Calculated properties

DFT-r2SCAN gives an O atom (bonded to 2 In and 1 Zn; 3.24 Å from the defect) at interstitial H (charge -1; as H on metal; nearest metals Ga at 1.6 Å, In at 2.2 Å, Zn at 3.5 Å, Zn at 3.8 Å and In at 4.0 Å) in amorphous InGaZnO4 of low density (4.75 g/cm³) (remark: not checked against measurements; a learned potential made the glass; usually not the lowest form at this charge; without the cell's charged background, about 0.2 eV higher per unit of positive charge; with the core hole its sign may differ) an initial-state O 1s core-level binding energy shift relative to the O average in the defect-free film of -0.59 eV and an initial-state ΔBE(O 1s) vs. the same atom without the defect of -0.08 eV.